First-principles data

According to r2SCAN+rVV10, CsAuF6 (R-3) has a volume of 16.8 Å³/atom.
At the DFT-r2SCAN level, MgNi3H4 (Pm-3m) shows a volume of 6.8 Å³/atom.